At the PBEsol on HSE06 geometries level, a Li–Sc defect pair (Li$_{Ga}$–Sc$_{Ga}$) in wurtzite GaN (P6$_{3}$mc) (charge 0, spin 1, about Cs symmetry, nucleus: N with 2 Ga at 1.89 Å, 1 Li at 1.94 Å and 1 Sc at 2.02 Å, 3.29 Å from the atom with the most spin) shows an isotropic ¹⁴N hfcc of 2.81 MHz, a ¹⁴N dipolar HFCC A$_{dip}$ (A∥ = A$_{iso}$ + 2A_dip) of 2.78 MHz, an e²Qq/h (¹⁴N) of 1.53 MHz and a ∫(ρ↑ − ρ↓) dV over the atom's Voronoi cell of 0.141 electrons.
At the PBEsol on HSE06 geometries level, a S–vacancy defect pair (S$_{N}$–V$_{Al}$) in wurtzite AlN (charge +1, spin 3/2, about Cs symmetry, nucleus: N with 4 Al at 1.89 Å, 2.87 Å from the atom with the most spin, mean of 2 alike) (remark: the ground state is unsure) shows an isotropic ¹⁴N hfcc of 1.05 MHz, a ¹⁴N dipolar HFCC A$_{dip}$ (A∥ = A$_{iso}$ + 2A_dip) of 0.94 MHz, an e²Qq/h (¹⁴N) of 0.22 MHz and a ∫(ρ↑ − ρ↓) dV over the atom's Voronoi cell of 0.052 electrons.
At the r2SCAN on HSE06 geometries level, a C–S defect pair (C$_{N}$–S$_{N}$) in BN (F$\bar{4}$3m) (charge +1, spin 1/2, about Cs symmetry, nucleus: N with 4 B at 1.53 to 1.59 Å, 2.57 Å from the atom with the most spin, mean of 2 alike) (remark: in a test radical the isotropic part was over 25% off the all-electron value) shows an isotropic ¹⁴N hfcc of 3.76 MHz and a ¹⁴N dipolar HFCC A$_{dip}$ (A∥ = A$_{iso}$ + 2A_dip) of 1.72 MHz.